First-principles data

BaAl2ZrO6 (P-1); r²SCAN; ΔEf: -3.44 eV atom⁻¹